Calculated properties

When phenacite-type germanium nitride (+2% biaxial strain parallel to (0001)) is calculated with r2SCAN+D3(BJ), the computed band gap is 2.25 eV.

We ran MACE-MPA-0 (machine-learned potential) on C2 Si1 W1 (space group P6$_{3}$mc) and found that its energy of formation is 0.16 eV/atom.